PBEsol at r²SCAN's lattice gives the N_O-C_O associate in monoclinic O2Zr (C1-symmetric defect at the 3-fold O site, q = +3) a C–N bond length at the defect of 1.189 Å.